Relaxed structures from a DFT study of these cases:
- a Si vacancy with added 3 H near the interface of SiO2 on the polar faces of 4H-SiC
- a Si vacancy near the interface of SiO2 on the polar faces of 4H-SiC

They can include metastable forms and reference structures, such as a clean host or a free molecule. Learned potentials proposed many of the starting structures, and made any amorphous part.

A periodic cell (C91H11O63Si119, net moment 1 μB), relaxed in r2SCAN:
284
Lattice="11.0972 0 0 -0.4268 11.089 0 -0.8096 0.6209 25.9901" pbc="T T T"
C 4.061 4.63 0.494
C 4.931 1.629 0.633
C 3.174 7.62 0.622
C 10.85 0.105 0.748
C 7.96 1.035 0.722
C 1.885 2.376 0.743
C 0.972 5.295 0.714
C 6.159 6.857 0.69
C 8.276 9.021 0.688
C 2.318 10.553 0.743
C 10.013 3.046 0.77
C 7.032 3.883 0.764
C 9.182 6.06 0.803
C 0.183 8.282 0.789
C 5.304 9.81 0.768
Si 3.625 2.892 1.22
Si 2.754 5.847 1.159
Si 6.595 2.168 1.334
Si 5.738 5.124 1.282
Si 7.854 7.315 1.34
Si 4.879 8.079 1.323
Si 1.895 8.812 1.33
Si 7.033 10.315 1.256
Si 4.033 11.036 1.347
Si 1.459 0.654 1.363
Si 0.605 3.572 1.369
Si 8.736 4.31 1.377
Si -0.226 6.578 1.422
Si 9.983 9.493 1.363
Si 9.632 1.358 1.48
C 3.617 2.89 3.148
C 2.748 5.835 3.113
C 1.466 0.66 3.244
C 6.592 2.143 3.221
C 0.616 3.601 3.247
C 8.733 4.348 3.249
C 5.726 5.104 3.182
C 7.873 7.311 3.222
C 4.877 8.065 3.206
C 1.902 8.798 3.219
C 9.997 9.513 3.245
C 7.031 10.304 3.178
C 4.032 11.028 3.227
C 9.599 1.38 3.315
C -0.224 6.564 3.275
Si 6.168 0.42 3.847
Si 3.181 1.17 3.843
Si 5.306 3.379 3.829
Si 2.337 4.117 3.808
Si 7.436 5.586 3.843
Si 4.446 6.333 3.811
Si 1.494 7.064 3.839
Si 6.589 8.563 3.825
Si 0.208 1.887 3.906
Si 8.296 2.624 3.876
Si 10.443 4.835 3.879
Si 9.579 7.796 3.876
Si 3.603 9.299 3.852
Si 0.615 10.018 3.867
Si 8.723 10.742 3.884
C 6.165 0.408 5.741
C 3.178 1.164 5.747
C 5.308 3.372 5.73
C 2.338 4.115 5.72
C 7.438 5.586 5.735
C 4.449 6.334 5.716
C 1.488 7.064 5.735
C 6.586 8.556 5.726
C 3.602 9.295 5.747
C 0.197 1.888 5.781
C 8.293 2.622 5.757
C 10.439 4.84 5.758
C 9.58 7.798 5.759
C 0.615 10.021 5.762
C 8.719 10.745 5.766
Si 1.476 0.659 6.393
Si 9.575 1.385 6.374
Si 6.58 2.129 6.365
Si 3.607 2.884 6.375
Si 0.635 3.619 6.37
Si 8.724 4.351 6.363
Si 5.725 5.102 6.351
Si 2.757 5.834 6.37
Si -0.221 6.569 6.362
Si 7.86 7.317 6.355
Si 4.879 8.057 6.36
Si 1.9 8.79 6.378
Si 10.004 9.522 6.39
Si 7.01 10.268 6.384
Si 4.031 11.018 6.378
C 9.573 1.381 8.246
C 6.574 2.12 8.248
C 0.639 3.618 8.25
C 8.726 4.346 8.24
C 5.72 5.104 8.235
C -0.219 6.572 8.239
C 7.856 7.322 8.232
C 1.471 0.661 8.284
C 3.607 2.877 8.275
C 2.752 5.831 8.267
C 4.877 8.055 8.256
C 1.895 8.79 8.268
C 10.002 9.526 8.276
C 7.008 10.271 8.277
C 4.026 11.014 8.275
Si 10.035 3.095 8.845
Si 6.987 3.851 8.831
Si 9.157 6.102 8.824
Si 7.869 0.913 8.9
Si 4.876 1.644 8.931
Si 1.903 2.391 8.918
Si 4.027 4.601 8.909
Si 1.046 5.336 8.904
Si 6.157 6.824 8.884
Si 3.174 7.556 8.902
Si 0.187 8.291 8.897
Si 8.287 9.035 8.9
Si 5.299 9.777 8.909
Si 2.323 10.514 8.909
Si -0.672 11.255 8.905
C 10.049 3.078 10.706
C 6.978 3.843 10.683
C 9.156 6.103 10.673
C 7.872 0.924 10.806
C 1.901 2.397 10.826
C 4.031 4.601 10.818
C 1.045 5.33 10.816
C 6.154 6.826 10.783
C 3.168 7.557 10.8
C 0.176 8.284 10.79
C 8.281 9.031 10.801
C 5.294 9.779 10.812
C 2.316 10.514 10.8
C -0.678 11.258 10.8
C 4.871 1.643 10.861
Si 8.729 4.337 11.103
Si 1.461 0.664 11.411
Si 6.597 2.159 11.446
Si 5.764 5.089 11.386
Si -0.264 6.546 11.402
Si 7.875 7.28 11.393
Si 4.87 8.056 11.439
Si 1.877 8.789 11.416
Si 9.996 9.528 11.407
Si 7.003 10.273 11.418
Si 9.579 1.41 11.456
Si 3.593 2.893 11.496
Si 0.599 3.609 11.455
Si 2.756 5.835 11.451
Si 4.011 10.992 11.477
C 8.748 4.293 12.827
C 1.462 0.665 13.27
C 5.813 5.081 13.268
C -0.273 6.508 13.307
C 7.984 7.162 13.276
C 4.775 8.047 13.335
C 1.833 8.791 13.294
C 9.993 9.535 13.282
C 7.04 10.501 13.255
C 9.586 1.428 13.445
C 6.603 2.188 13.378
C 0.566 3.61 13.414
C 2.782 5.846 13.361
C 3.996 10.977 13.403
C 3.573 2.914 13.464
H 7.242 7.821 13.719
H 5.71 8.449 13.733
Si 7.647 5.381 13.8
Si 8.355 2.845 13.889
Si 10.197 4.767 13.856
Si 4.551 6.304 13.916
Si 1.42 7.057 13.902
Si 9.612 7.785 13.873
Si 0.589 10.037 13.895
Si 6.127 0.451 13.98
Si 3.146 1.141 13.966
Si 0.221 1.864 13.999
Si 5.335 3.419 13.957
Si 2.242 4.189 14.045
Si 3.497 9.22 14.021
Si 8.72 10.747 13.957
C 8.722 4.365 15.154
H 1.271 7.135 15.351
O 9.561 7.914 15.506
O 0.645 10.21 15.545
O 6.042 0.471 15.596
O 2.946 1.017 15.6
O 5.505 3.631 15.591
O 4.841 6.194 15.552
O 3.316 8.961 15.649
O 8.677 10.458 15.581
O 0.425 1.658 15.664
O 1.999 4.491 15.666
O 7.031 8.512 16.028
Si 1.521 0.539 16.233
H 8.7 4.407 16.24
H 6.723 7.654 16.337
Si 8.583 8.979 16.25
Si 5.193 4.921 16.514
Si 6.218 0.821 17.147
H 10.4 1.788 17.084
Si 2.411 5.15 17.098
O 2.491 6.766 17.101
Si 3.112 8.27 17.115
O 7.445 1.859 17.314
O 3.891 4.58 17.406
O 6.285 5.314 17.64
O 4.878 1.534 17.732
O 4.595 8.237 17.762
O 9.024 9.002 17.792
O 1.22 11.499 17.835
O 10.012 1.562 17.942
O 6.091 10.51 17.91
O 2.12 9.111 18.084
O 1.511 4.608 18.329
Si 8.611 2.194 18.386
O 8.739 3.815 18.536
Si 5.629 9.132 18.622
O 8.99 6.52 18.724
Si 8.489 8.045 18.98
O 6.871 8.159 18.983
Si 1.498 10.331 18.953
Si 4.559 2.256 19.151
Si 5.89 5.083 19.244
O 2.994 2.626 19.3
O 5.483 3.534 19.427
Si 8.715 5.117 19.501
Si 1.883 3.734 19.658
H 4.845 5.998 19.694
O 0.098 10.021 19.691
O 8.172 1.481 19.774
O 4.892 9.562 19.984
O 7.231 5.285 20.128
O 0.522 3.036 20.195
O 2.539 10.688 20.163
O 4.999 1.183 20.27
O 9.076 8.598 20.365
O 9.798 4.906 20.673
Si 4.093 10.783 20.659
O 2.437 4.687 20.877
Si -0.974 9.724 20.863
Si 8.68 1.196 21.278
Si -0.513 3.635 21.304
O 9.28 11.027 21.318
O 9.524 2.509 21.732
O 1.051 6.73 21.755
O -0.202 9.071 22.13
O 7.364 0.952 22.21
Si 1.656 5.28 22.176
O 4.538 10.691 22.213
O 0.421 4.245 22.503
Si 0.197 7.656 22.774
Si 5.637 11.539 23.065
O 9.964 6.811 23.2
O 2.542 5.54 23.504
O 5.232 1.584 23.829
O 8.836 4.46 24.085
O 1.142 7.903 24.071
O 4.088 3.7 24.208
O 9.768 2.03 24.306
O 5.09 5.983 24.306
O 3.939 8.174 24.262
O 6.678 8.246 24.267
O 2.388 10.106 24.321
O 8.713 10.371 24.32
O 6.168 10.657 24.298
O 0.002 11.237 24.32
O 2.627 1.572 24.351
Si 9.59 5.878 24.461
Si 3.681 5.18 24.601
Si 4.074 2.205 24.74
Si 5.326 7.508 24.812
Si 2.447 8.555 24.766
Si 7.319 9.668 24.825
Si 1.502 11.311 24.89
Si 9.634 11.623 24.875
Si 8.8 3.121 25.033
O 7.449 2.137 25.313
O -0.095 5.658 25.275
O 8.544 6.76 25.343
H 0.994 3.007 25.638
H 6.255 4.492 25.66
H -0.646 8.856 25.684
H 4.462 10.44 25.666

A periodic cell (C91H11O63Si119, charge +4, net moment 1 μB), relaxed in r2SCAN:
284
Lattice="11.0972 0 0 -0.4268 11.089 0 -0.8096 0.6209 25.9901" pbc="T T T"
C 4.046 4.615 0.498
C 4.915 1.619 0.639
C 3.134 7.601 0.57
C 10.838 0.092 0.746
C 7.945 1.017 0.728
C 0.957 5.281 0.715
C 6.137 6.845 0.677
C 8.262 9.006 0.69
C 2.302 10.541 0.744
C 1.875 2.362 0.753
C 10.002 3.028 0.768
C 7.02 3.87 0.766
C 9.167 6.045 0.802
C 0.166 8.268 0.789
C 5.287 9.798 0.769
Si 2.737 5.835 1.148
Si 3.612 2.881 1.227
Si 6.583 2.156 1.334
Si 5.727 5.112 1.278
Si 7.836 7.3 1.333
Si 4.851 8.064 1.296
Si 1.878 8.797 1.317
Si 7.018 10.3 1.256
Si 4.019 11.024 1.347
Si 1.447 0.642 1.365
Si 0.593 3.558 1.367
Si 8.726 4.295 1.375
Si -0.239 6.565 1.42
Si 9.97 9.479 1.361
Si 9.621 1.343 1.481
C 2.746 5.828 3.114
C 6.589 2.133 3.23
C 3.615 2.882 3.161
C 5.725 5.095 3.188
C 7.869 7.3 3.225
C 4.867 8.053 3.197
C 1.9 8.787 3.218
C 7.028 10.293 3.185
C 4.028 11.02 3.235
C 1.463 0.651 3.254
C 9.598 1.369 3.323
C 0.614 3.593 3.255
C 8.732 4.337 3.257
C -0.227 6.554 3.281
C 9.995 9.504 3.252
Si 6.167 0.412 3.845
Si 3.18 1.163 3.842
Si 5.308 3.371 3.828
Si 2.337 4.112 3.804
Si 7.435 5.575 3.837
Si 4.445 6.325 3.803
Si 1.495 7.056 3.831
Si 6.584 8.552 3.813
Si 3.602 9.289 3.844
Si 0.207 1.879 3.905
Si 8.295 2.613 3.874
Si 10.442 4.826 3.876
Si 9.578 7.787 3.87
Si 0.616 10.008 3.862
Si 8.722 10.732 3.882
C 5.319 3.367 5.748
C 2.349 4.115 5.735
C 7.449 5.579 5.747
C 4.462 6.329 5.726
C 1.502 7.06 5.744
C 6.595 8.549 5.733
C 6.174 0.403 5.756
C 3.187 1.161 5.761
C 0.204 1.883 5.796
C 8.302 2.614 5.77
C 10.449 4.834 5.77
C 9.591 7.791 5.77
C 3.613 9.29 5.757
C 0.628 10.014 5.776
C 8.729 10.738 5.779
Si 5.737 5.098 6.345
Si 7.872 7.312 6.341
Si 1.486 0.656 6.389
Si 9.584 1.379 6.373
Si 6.593 2.123 6.365
Si 3.619 2.882 6.372
Si 0.648 3.615 6.366
Si 8.735 4.341 6.354
Si 2.772 5.834 6.366
Si -0.204 6.564 6.351
Si 4.891 8.053 6.351
Si 1.917 8.784 6.375
Si 10.017 9.517 6.382
Si 7.021 10.263 6.377
Si 4.04 11.014 6.372
C 7.883 7.316 8.249
C 1.489 0.662 8.303
C 9.588 1.375 8.271
C 6.597 2.117 8.276
C 3.628 2.882 8.298
C 0.663 3.619 8.269
C 8.748 4.337 8.258
C 5.744 5.104 8.259
C 2.783 5.84 8.295
C -0.187 6.57 8.252
C 4.904 8.057 8.274
C 1.926 8.789 8.294
C 10.025 9.523 8.296
C 7.027 10.267 8.299
C 4.044 11.016 8.293
Si 10.062 3.087 8.838
Si 7.008 3.848 8.833
Si 9.194 6.088 8.792
Si 7.885 0.904 8.913
Si 4.896 1.647 8.927
Si 1.927 2.391 8.917
Si 4.052 4.604 8.911
Si 1.083 5.335 8.898
Si 6.179 6.826 8.867
Si 3.213 7.564 8.917
Si 0.219 8.292 8.887
Si 8.311 9.035 8.883
Si 5.316 9.781 8.902
Si 2.343 10.52 8.909
Si -0.65 11.255 8.9
C 10.085 3.069 10.723
C 7.008 3.847 10.714
C 9.211 6.083 10.663
C 1.104 5.334 10.848
C 6.201 6.836 10.823
C 0.22 8.29 10.809
C 8.309 9.022 10.838
C 5.313 9.799 10.825
C 2.337 10.53 10.822
C -0.655 11.259 10.827
C 7.887 0.901 10.871
C 4.896 1.658 10.886
C 1.934 2.403 10.853
C 4.07 4.618 10.856
C 3.241 7.582 10.87
Si 8.768 4.319 11.082
Si 7.934 7.261 11.251
Si 1.484 0.675 11.421
Si 9.6 1.404 11.449
Si 5.797 5.099 11.384
Si -0.204 6.547 11.359
Si 1.925 8.81 11.423
Si 10.033 9.533 11.384
Si 6.999 10.254 11.449
Si 6.615 2.16 11.453
Si 3.624 2.908 11.5
Si 0.638 3.608 11.453
Si 2.817 5.863 11.474
Si 4.958 8.105 11.483
Si 4.025 11.016 11.474
C 8.798 4.281 12.822
O 8.149 7.033 13.068
C 1.461 0.68 13.306
C 5.881 5.16 13.325
C -0.231 6.51 13.306
C 1.901 8.819 13.316
C 9.973 9.513 13.31
C 6.625 2.208 13.43
C 0.606 3.622 13.445
C 2.881 5.928 13.441
C 6.915 10.224 13.371
C 4.005 11.03 13.419
C 9.574 1.413 13.498
C 3.61 2.959 13.501
C 5.117 8.231 13.547
Si 9.622 7.751 13.678
Si 10.255 4.767 13.846
Si 7.704 5.346 13.757
Si 8.371 2.847 13.892
Si 4.677 6.443 13.93
Si 1.468 7.109 13.926
Si 0.621 10.043 13.921
Si 8.653 10.738 13.948
Si 6.128 0.472 13.994
Si 3.155 1.182 13.98
Si 0.22 1.87 14.033
Si 5.365 3.456 13.996
Si 2.294 4.227 14.075
C 6.413 8.956 14.106
Si 3.569 9.297 14.064
C 8.766 4.495 15.163
O 9.034 7.762 15.284
H 1.215 7.196 15.364
O 6.055 0.395 15.62
O 2.946 1.061 15.616
O 5.554 3.723 15.637
O 0.646 10.217 15.575
O 8.442 10.294 15.552
O 0.372 1.653 15.734
O 1.99 4.521 15.687
O 5.058 6.314 15.715
Si 7.645 8.886 15.655
O 3.288 8.999 15.681
H 9.125 7 15.881
Si 1.537 0.556 16.241
H 8.714 4.567 16.251
H 4.996 7.116 16.314
Si 5.253 4.883 16.685
H -0.566 1.829 17.12
Si 2.367 5.185 17.118
O 2.415 6.808 17.096
Si 3.007 8.323 17.141
O 7.625 8.302 17.142
Si 6.246 0.724 17.174
O 7.62 1.63 17.239
O 3.866 4.661 17.429
O 5.013 1.606 17.734
O 4.56 8.143 17.666
O 1.648 0.498 17.841
O 6.261 5.307 17.845
O 5.986 10.393 17.955
O 10.148 1.811 18.054
O 2.121 9.204 18.142
O 1.482 4.606 18.331
Si 8.5 2.204 18.44
O 8.573 3.8 18.532
H -0.282 2.16 18.728
O 8.768 6.458 18.657
Si 8.042 7.914 18.706
Si 5.436 9.054 18.723
Si 1.458 10.435 18.996
Si 4.562 2.223 19.176
O 2.991 2.602 19.204
O 6.56 8.059 19.335
O 5.452 3.502 19.535
Si 5.833 5.058 19.465
Si 8.628 5.095 19.546
O 8.99 8.892 19.516
Si 1.893 3.697 19.637
O 0.004 10.2 19.588
O 8.121 1.41 19.754
H 4.77 5.953 19.897
O 4.504 9.494 19.921
O 0.475 2.952 20.049
O 4.965 1.106 20.244
O 7.207 5.239 20.296
O 2.381 10.814 20.271
O 9.816 4.831 20.581
Si 9.948 9.667 20.581
Si 3.95 10.776 20.729
O 2.433 4.579 20.88
O 9.096 10.872 21.242
Si 8.601 1.107 21.297
Si -0.526 3.553 21.262
O 9.528 2.4 21.631
O 1.005 6.603 21.687
O -0.497 8.765 21.733
O 7.282 0.951 22.196
Si 1.645 5.202 22.184
O 4.518 10.638 22.217
O 0.43 4.111 22.434
Si 0.11 7.569 22.644
Si 5.587 11.511 23.103
O 9.928 6.709 23.157
O 2.494 5.501 23.51
O 5.166 1.555 23.82
O 1.084 8.015 23.863
O 8.831 4.419 24.076
O 4.069 3.687 24.196
O 3.894 8.147 24.222
O 9.73 1.991 24.274
O 5.056 5.97 24.288
O 6.646 8.234 24.253
O 2.392 10.124 24.313
O 8.692 10.345 24.307
O 6.153 10.642 24.308
O -0.019 11.2 24.307
O 2.578 1.585 24.358
Si 9.565 5.843 24.471
Si 3.661 5.16 24.61
Si 2.395 8.553 24.693
Si 4.031 2.2 24.752
Si 5.288 7.497 24.795
Si 7.305 9.641 24.83
Si 1.478 11.307 24.892
Si 9.617 11.595 24.872
Si 8.782 3.086 25.033
O 7.426 2.112 25.316
O -0.1 5.683 25.264
O 8.518 6.732 25.338
H 0.989 2.994 25.647
H 6.245 4.48 25.661
H -0.666 8.841 25.683
H 4.44 10.437 25.667

A periodic cell (C91H11O63Si119, charge +4, net moment 1 μB), relaxed in r2SCAN:
284
Lattice="11.0972 0 0 -0.4268 11.089 0 -0.8096 0.6209 25.9901" pbc="T T T"
C 4.064 4.63 0.507
C 4.936 1.632 0.644
C 3.156 7.617 0.59
C 7.963 1.033 0.736
C 0.973 5.297 0.723
C 6.156 6.86 0.687
C 8.28 9.021 0.699
C 10.856 0.107 0.754
C 1.893 2.378 0.76
C 10.019 3.043 0.777
C 7.038 3.886 0.775
C 9.184 6.061 0.815
C 0.184 8.284 0.799
C 5.306 9.812 0.778
C 2.32 10.557 0.753
Si 3.631 2.895 1.233
Si 2.755 5.849 1.157
Si 6.602 2.171 1.341
Si 5.744 5.126 1.286
Si 7.854 7.315 1.344
Si 4.872 8.08 1.309
Si 1.897 8.814 1.328
Si 7.037 10.315 1.264
Si 1.464 0.657 1.373
Si 0.611 3.573 1.374
Si 8.743 4.311 1.384
Si -0.222 6.581 1.43
Si 9.988 9.495 1.369
Si 4.038 11.039 1.354
Si 9.639 1.358 1.488
C 2.764 5.842 3.124
C 6.607 2.148 3.238
C 3.634 2.897 3.168
C 5.742 5.109 3.197
C 7.886 7.316 3.236
C 4.886 8.068 3.209
C 1.918 8.802 3.228
C 7.046 10.307 3.194
C 4.047 11.034 3.243
C 1.481 0.665 3.263
C 9.615 1.384 3.331
C 0.632 3.607 3.263
C 8.749 4.351 3.266
C -0.209 6.569 3.291
C 10.013 9.518 3.26
Si 3.198 1.177 3.849
Si 5.325 3.385 3.836
Si 2.356 4.126 3.811
Si 7.453 5.59 3.846
Si 4.463 6.339 3.812
Si 1.512 7.07 3.84
Si 6.602 8.567 3.823
Si 6.185 0.426 3.852
Si 0.224 1.894 3.913
Si 8.313 2.628 3.881
Si 10.46 4.841 3.883
Si 9.595 7.801 3.879
Si 3.62 9.304 3.853
Si 0.634 10.023 3.871
Si 8.74 10.747 3.89
C 2.367 4.129 5.742
C 4.479 6.343 5.736
C 6.612 8.563 5.743
C 6.193 0.416 5.764
C 3.206 1.175 5.769
C 0.222 1.898 5.804
C 8.32 2.628 5.778
C 5.338 3.381 5.755
C 10.466 4.849 5.778
C 7.466 5.593 5.756
C 1.52 7.074 5.753
C 9.608 7.806 5.779
C 3.631 9.304 5.767
C 0.645 10.028 5.785
C 8.747 10.752 5.787
Si 1.505 0.669 6.395
Si 9.602 1.393 6.379
Si 6.611 2.137 6.372
Si 3.637 2.896 6.378
Si 0.666 3.631 6.372
Si 8.752 4.356 6.361
Si 5.755 5.112 6.354
Si 2.79 5.848 6.375
Si -0.187 6.578 6.358
Si 7.889 7.326 6.351
Si 4.909 8.067 6.36
Si 1.934 8.797 6.382
Si 10.034 9.53 6.39
Si 7.04 10.277 6.385
Si 4.059 11.028 6.38
C 1.508 0.675 8.308
C 9.605 1.389 8.277
C 6.614 2.129 8.284
C 3.646 2.895 8.304
C 0.68 3.635 8.274
C 8.763 4.351 8.265
C 5.762 5.117 8.268
C 2.8 5.854 8.304
C -0.17 6.585 8.258
C 7.9 7.33 8.258
C 4.923 8.07 8.286
C 1.944 8.801 8.303
C 10.042 9.535 8.304
C 7.047 10.28 8.309
C 4.064 11.028 8.302
Si 10.079 3.103 8.84
Si 7.025 3.86 8.841
Si 9.211 6.102 8.801
Si 7.903 0.916 8.918
Si 4.913 1.66 8.933
Si 1.944 2.406 8.919
Si 4.069 4.618 8.918
Si 1.098 5.353 8.907
Si 6.198 6.837 8.878
Si 3.232 7.578 8.925
Si 0.236 8.305 8.897
Si 8.329 9.047 8.893
Si 5.337 9.794 8.911
Si 2.362 10.532 8.913
Si -0.632 11.268 8.903
C 10.102 3.088 10.722
C 7.022 3.854 10.723
C 9.228 6.097 10.668
C 6.219 6.845 10.834
C 0.238 8.303 10.82
C 5.336 9.81 10.842
C 2.358 10.541 10.824
C -0.636 11.271 10.827
C 7.907 0.912 10.883
C 4.913 1.669 10.893
C 1.948 2.418 10.85
C 4.085 4.631 10.863
C 1.116 5.356 10.854
C 3.26 7.597 10.882
C 8.327 9.03 10.851
Si 8.783 4.334 11.088
Si 7.953 7.266 11.274
Si 1.505 0.688 11.414
Si 9.624 1.426 11.437
Si 5.812 5.107 11.394
Si -0.195 6.564 11.383
Si 1.943 8.824 11.432
Si 10.054 9.544 11.391
Si 6.631 2.168 11.464
Si 3.636 2.92 11.5
Si 0.655 3.63 11.453
Si 2.829 5.876 11.479
Si 4.981 8.113 11.492
Si 7.024 10.262 11.457
Si 4.044 11.026 11.477
C 8.809 4.296 12.824
O 8.149 7.035 13.064
C 1.486 0.692 13.291
C 5.895 5.162 13.338
C -0.237 6.538 13.325
C 1.916 8.834 13.328
C 9.995 9.531 13.319
C 0.621 3.649 13.43
C 2.889 5.943 13.443
C 6.952 10.235 13.415
C 4.026 11.034 13.424
C 9.605 1.448 13.488
C 6.641 2.208 13.456
C 3.618 2.967 13.494
C 5.143 8.24 13.575
Si 7.727 5.363 13.773
Si 9.601 7.766 13.768
Si 8.39 2.874 13.908
Si 10.262 4.787 13.86
Si 4.685 6.445 13.925
Si 1.467 7.122 13.933
Si 0.638 10.066 13.924
Si 8.704 10.786 13.863
Si 6.137 0.474 14.008
Si 3.171 1.19 13.973
Si 0.264 1.901 14.014
Si 5.366 3.459 13.992
Si 2.302 4.241 14.077
C 6.452 8.96 14.144
Si 3.583 9.3 14.074
C 8.776 4.466 15.164
O 8.98 7.769 15.284
H 1.234 7.217 15.372
O 2.983 1.044 15.609
O 5.49 3.684 15.646
Si 7.756 8.765 15.645
O 0.632 10.256 15.579
O 8.454 10.385 15.586
O 0.454 1.71 15.686
O 1.998 4.526 15.69
O 5.039 6.294 15.71
O 3.305 9 15.7
O 5.606 11.419 15.658
Si 1.555 0.595 16.245
H 8.742 4.553 16.247
H 4.962 7.091 16.295
H 8.825 10.924 16.346
Si 5.221 4.863 16.68
H 10.34 1.71 17.003
Si 2.332 5.176 17.139
O 2.386 6.805 17.109
Si 2.957 8.318 17.139
Si 6.024 0.794 17.176
O 7.717 8.594 17.265
O 7.183 1.853 17.401
O 9.631 1.249 17.487
O 3.844 4.68 17.451
O 4.513 8.132 17.706
H 6.902 10.018 17.701
O 1.646 0.5 17.843
O 4.657 1.274 17.823
O 6.271 5.284 17.802
O 6.029 10.364 18.019
O 2.107 9.207 18.154
Si 8.503 2.097 18.328
O 1.447 4.615 18.352
O 8.807 3.683 18.455
O 8.738 6.409 18.623
Si 8.081 7.872 18.762
Si 5.356 8.918 18.834
Si 1.417 10.437 18.995
Si 4.425 2.145 19.209
O 2.904 2.609 19.258
O 5.449 3.363 19.306
O 6.548 7.975 19.327
Si 5.871 4.909 19.398
Si 8.7 4.985 19.459
O -0.04 10.139 19.55
O 8.165 1.354 19.703
Si 1.808 3.712 19.683
O 8.943 8.819 19.687
H 4.833 5.779 19.936
O 4.494 9.528 19.972
O 0.459 2.959 20.157
O 7.259 5.005 20.198
O 2.334 10.78 20.295
O 4.877 1.135 20.361
O 9.838 4.867 20.569
Si 9.958 9.681 20.642
Si 3.883 10.786 20.811
O 2.401 4.611 20.9
Si 8.603 1.13 21.265
Si -0.554 3.577 21.294
O 9.134 10.913 21.274
O 9.442 2.463 21.653
O 1.014 6.642 21.722
O -0.443 8.833 21.803
O 7.263 0.92 22.143
Si 1.619 5.22 22.212
O 4.494 10.61 22.273
O 0.377 4.168 22.486
Si 0.127 7.6 22.686
Si 5.598 11.515 23.104
O 9.93 6.751 23.18
O 2.493 5.506 23.53
O 5.185 1.572 23.81
O 1.097 8.022 23.915
O 8.835 4.442 24.09
O 4.094 3.703 24.205
O 3.911 8.166 24.237
O 9.747 2.011 24.284
O 5.065 5.989 24.294
O 6.658 8.255 24.259
O 2.406 10.138 24.324
O 8.713 10.359 24.318
O 6.18 10.667 24.316
O 0 11.221 24.316
O 2.602 1.597 24.363
Si 9.574 5.864 24.481
Si 3.672 5.175 24.616
Si 2.414 8.569 24.718
Si 4.055 2.215 24.754
Si 5.304 7.513 24.806
Si 7.324 9.657 24.839
Si 1.496 11.324 24.902
Si 9.634 11.613 24.878
Si 8.797 3.105 25.04
O 7.441 2.13 25.324
O -0.092 5.697 25.275
O 8.528 6.753 25.352
H 1.005 3.009 25.654
H 6.263 4.496 25.669
H -0.645 8.856 25.693
H 4.459 10.449 25.676
